Computed values

1. amorphous Nb0.7Ta0.3O2.14N0.24 on 4H-SiC: dielectric-dependent PBE0 (remark: a learned potential made the glass) calculated insulator band gap 4.449 eV
2. InAs/Nd0.7Dy0.3O1.5 interface: dielectric-dependent PBE0 (remark: a learned potential made the glass; this method failed its lab check; 4f levels left out) calculated insulator band gap 5.024 eV